{"formula": "Cu at the (11-22)[1-100] symmetric tilt grain boundary in hcp Ru", "case": "most stable site, one solute atom per 0.95 nm²", "xc": "r2SCAN meta-GGA", "shortest Cu-Ru distance from the solute [Å]": 2.52, "Bader charge of the Cu solute [e]": 0.05, "Voronoi volume of the Cu solute [Å³]": 13.8}